DFT results

* wurtzite aluminum nitride, O replacing N adjacent to Li replacing Al, charge 0, spin 1/2, about Cs symmetry, nucleus: N with 3 Al at 1.82 to 1.85 Å and 1 Li at 1.92 Å, 3.31 Å from the atom with the most spin, mean of 2 alike: hybrid DFT (HSE06) (remark: the sign means little, as η is near 1) C<sub>Q</sub>(¹⁴N) -0.52 MHz, η<sub>EFG</sub> 0.92